DFT results

* In3GaAl2P4As2 (Cm): SevenNet-l3i5+D3(BJ) (machine-learned potential) bulk modulus B 65 GPa
* NaTlSeS<sub>2</sub> (Cc, No. 9): TASK effective mass of electrons 0.63 mₑ
* ordered SnSe<sub>0.25</sub>Te<sub>0.75</sub> (P4/mmm, No. 123), with the lattice vectors of Pb<sub>4</sub>SeTe<sub>3</sub>: N12-SX computed band gap 0.15 eV
* ScTi<sub>2</sub>B<sub>4</sub> (Immm, No. 71): PET-OMAD-S (machine-learned potential) formation energy from the elements -0.86 eV atom⁻¹